## MgCrO3 (space group Pm-3m)
CHGNet 0.3.0 (machine-learned potential) results
Hill-averaged shear modulus G_H: 17.77 GPa
VRH Young's modulus: 51.24 GPa
elastic tensor component C11: 152.2 GPa
elastic tensor component C12: 144.7 GPa
elastic tensor component C44: 42.95 GPa
Hill-averaged Poisson ratio: 0.442